- beta-bismuth tetratitanate: DFT-HSE06 frequency of the lowest Γ-point optical mode (negative values denote imaginary frequencies) -62.63 cm⁻¹
- Zr2InC (space group Cm): optPBE-vdW DOS within ~0.4 eV of E_F 0.423 states/eV per atom
- Cs3AuC4N4 (space group R3c): r²SCAN0 cell volume per atom 25.3 A^3/atom
- CaNiC (space group P42/mmc): DFT-HSE06 single-crystal elastic constant C33 130.2 GPa, single-crystal elastic constant C44 32.99 GPa, Poisson's ratio (Voigt–Reuss–Hill average) 0.291, polycrystalline P-wave velocity 6.529 km s⁻¹, shear sound speed (polycrystalline) 3.545 km s⁻¹, elastic Debye temperature θ_D 469.8 K
- L12 MnNi3: TM DOS within ~0.2 eV of E_F 0.753 states/eV per atom, mean magnitude of the group velocity on the Fermi surface 3.285 10⁵ m/s, spin polarisation in the vicinity of the Fermi level 9.71 %, maximum spin magnetic moment on a single atom 3.305 Bohr magnetons [measured: ordered moment 3.18 μB (for Mn, ordered alloy, average Mn moment)]
- Ca3WO6 (space group C2/m), +3% uniaxial strain along [100], other dimensions held: PET-MAD-S 1.6+D3(BJ) (machine-learned potential) E_strain 8.189 meV per atom, stress along the uniaxial loading direction (positive for tension) 6.537 GPa
- SrAgPd2Ga (space group I-4m2): DFT-PBEsol cell volume per atom 20.4 A^3/atom
- Mn2W (space group C2/m): DFT-HSE06 magnetization M 2.33 μB/atom
- La3YC8 (space group Immm): DFT-HSE06 polycrystalline P-wave velocity 5.523 km s⁻¹, shear sound speed (polycrystalline) 2.830 km s⁻¹, elastic Debye temperature θ_D 373.0 K
- Ru2NiAl3 (space group P-3m1), biaxial ε_∥ = +3%, (0001) plane: DFT-r2SCAN theoretical VBM–CBM gap 0.00 eV
- SrW2O6 (space group C2/m): BLYP formation energy per atom -2.61 eV/atom
- MgSc2Ti (space group P4/mmm): DFT-PBEsol (remark: without LO-TO splitting) highest phonon wavenumber at q = 0 (without LO–TO splitting) 259 cm⁻¹
- WPt2Ni (space group Pmmm): DFT-PBEsol Poisson's ratio (Voigt–Reuss–Hill average) 0.296, polycrystalline P-wave velocity 5.077 km s⁻¹, shear sound speed (polycrystalline) 2.732 km s⁻¹, elastic Debye temperature θ_D 377.1 K
- AgSeO3 (space group P21/m): DFT-HSE06 (remark: without LO-TO splitting) highest phonon wavenumber at q = 0 (without LO–TO splitting) 867 cm⁻¹
- Ba2MgIn3 (space group Cm), biaxial ε_∥ = -1.5%, (001) plane: DFT-PBEsol (remark: without LO-TO splitting) highest phonon wavenumber at q = 0 (without LO–TO splitting) 223 cm⁻¹
- Na2Li2CaP2 (space group R-3m): M05-2X theoretical VBM–CBM gap 3.90 eV